{"formula": "Ba2CuScO4", "sg": "P4/mmm", "xc": "DFT (r2SCAN)", "elongation ratio of the Wulff shape": 1.196, "flatness of the Wulff polyhedron": 1, "surface area fraction of the dominant form on the equilibrium crystal shape [%]": 47, "mean surface energy of the equilibrium morphology [J/m2]": 0.94, "ΔE_f (5 nm particle) [eV atom⁻¹]": -2.678, "sphericity of the Wulff shape": 0.95}
{"formula": "O5SiSn3", "sg": "P21", "xc": "hybrid DFT (HSE06)", "E_f [eV atom⁻¹]": -1.72}
{"formula": "CoF3H", "sg": "Pnma", "xc": "r2SCAN+U", "cell volume per atom [Å3/atom]": 11.3}
{"formula": "Al3Ca3Pt2", "sg": "Cmcm", "xc": "DFT (r2SCAN)", "G [GPa]": 28, "Young's modulus E [GPa]": 73}
{"formula": "ScSe3(10-3) surface", "sg": "P21/m", "xc": "r2SCAN+rVV10", "surface energy [J/m2]": 0.26}
{"formula": "N2SiY3", "sg": "P63/mmc", "xc": "DFT (r2SCAN)", "computed bandgap [eV]": 0.00}
{"formula": "Cr2W(001) surface", "sg": "I4/mmm", "xc": "DFT (r2SCAN)", "surface energy [J/m2]": 2.81}
{"formula": "Ba2Ir2Sn", "sg": "C2/c", "xc": "DFT (r2SCAN)", "compression modulus [GPa]": 67}
{"formula": "C4Nb3Zr(100) surface", "sg": "Pm-3m", "xc": "the study of adsorption in HSE06 (starting from r2SCAN's structures)", "hydrogen adsorption energy calculated with the HSE06 hybrid functional [eV]": 0.023}
{"formula": "RbNa2Bi", "sg": "Pmmn", "xc": "r2SCAN+rVV10", "crystal density [g/cm³]": 3.80, "energy above the convex hull of competing phases [meV/atom]": 15, "cohesive energy of the solid [eV atom⁻¹]": 1.90}
{"formula": "Ge6Hf5Sc5", "sg": "Amm2", "xc": "DFT (r2SCAN)", "cell volume per atom [Å3/atom]": 19.2}
{"formula": "AlN3SiSr", "sg": "Pmc21", "xc": "an estimate of Ce³⁺'s light (r2SCAN+U ΔSCF and a learned potential's force constants)", "predicted Stokes shift ΔS of the Ce³⁺ activator [eV]": 0.38, "estimated PL linewidth of each Ce(III) doublet component at T = 300 K [meV]": 247}
{"formula": "FeIr2", "sg": "Immm", "case": "Co interstitial", "xc": "DFT (r2SCAN)", "binding energy of a single interstitial Co atom [eV]": -3.69, "ΔV on adding one Co atom [Å3]": 14.9, "Co-induced change in net cell magnetic moment (one atom added) [μ_B]": 3.53}
{"formula": "DyPt3Si2(10-1) surface", "sg": "C2/m", "xc": "DFT (r2SCAN)", "WF [eV]": 4.62}
{"formula": "SeTa2(001) surface", "sg": "P4/nmm", "xc": "DFT (r2SCAN)", "WF [eV]": 3.72}
{"formula": "TaW", "sg": "Cmmm", "case": "H interstitial", "xc": "DFT (r2SCAN)", "binding energy of a single interstitial H atom [eV]": 0.06, "ΔV on adding one H atom [Å3]": 3.1, "H-induced change in net cell magnetic moment (one atom added) [μ_B]": 0.00}
{"formula": "ordered In1.5Al0.5O3", "sg": "R-3", "xc": "r2SCAN+rVV10", "effective mass of electrons [m_0]": 0.25}
{"formula": "Ca3Mg5Si8O24", "sg": "P1", "xc": "DFT (r2SCAN)", "crystal density [g/cm³]": 3.24, "energy above the convex hull of competing phases [meV/atom]": 9, "cohesive energy of the solid [eV atom⁻¹]": 6.16}
{"formula": "full-Heusler AlCo2Fe(210) surface", "xc": "RPBE", "WF [eV]": 4.18}
{"formula": "orthorhombic AgInS2", "case": "N interstitial", "xc": "r2SCAN, against HSE06's band edges", "donor transition level below the conduction band minimum [eV]": 0.96, "deepest defect level measured from the nearest band edge [eV]": 0.64}
{"formula": "AuCaSb", "sg": "F-43m", "xc": "DFT (r2SCAN)", "net spin moment [μB/atom]": 0.00}
{"formula": "CaInY(10-12) surface", "sg": "P63/mmc", "xc": "DFT (r2SCAN)", "surface energy [J/m2]": 0.92}
{"formula": "GaPtTi(10-12) surface", "sg": "P63/mmc", "xc": "DFT (r2SCAN)", "WF [eV]": 4.38}
{"formula": "ordered AgIn0.5Ga0.5O2", "sg": "P-3m1", "xc": "r2SCAN+rVV10", "G [GPa]": 34, "Young's modulus E [GPa]": 95}
{"formula": "Ir4Nd11Tl9(110) surface", "sg": "Cmmm", "xc": "DFT (r2SCAN)", "WF [eV]": 3.08}
{"formula": "pyrochlore-type O7Sc2Si2", "case": "H interstitial", "xc": "derived from the study of a defect (r2SCAN, against HSE06's band edges), and from the study of self-trapping (r2SCAN, with the carrier's self-interaction removed)", "hole-to-proton replacement energy [eV]": -0.49}
{"formula": "RuSbTa", "sg": "F-43m", "xc": "r2SCAN+rVV10", "cell volume per atom [Å3/atom]": 19.3}
{"formula": "InSc2Zn2(101) surface", "sg": "P4/mbm", "xc": "DFT (r2SCAN)", "surface energy [J/m2]": 1.42}
{"formula": "BMg3N3", "sg": "P63/mmc", "xc": "DFT (r2SCAN)", "G [GPa]": 42, "Young's modulus E [GPa]": 110}
{"formula": "Ga2Mg2N4Sr", "sg": "P4/m", "xc": "DFT (r2SCAN)", "G [GPa]": 70, "Young's modulus E [GPa]": 179}
{"formula": "HNSr", "sg": "Pnma", "xc": "DFT (r2SCAN)", "compression modulus [GPa]": 55}
{"formula": "As8Ga31Sb24W", "sg": "Cm", "xc": "r2SCAN+rVV10", "G [GPa]": 34, "Young's modulus E [GPa]": 87}